Calculated properties

We ran vdW-DF2 on CsCl-type BrCs (-1.6% biaxial strain in the (110) plane) and found that its me* is 0.31 mₑ.

When CCl3F3Si (C2/m) is calculated with HSE06+D3, the me* is 1.31 mₑ.

We ran DFT-LDA on CaCl₄Pb (C2/m, #12) and found that its me* is 0.89 mₑ.

We ran SCAN on AlSb and found that its me* is 0.31 mₑ. Experimentally, it has an electron mass of 0.39 m_e (zincblende).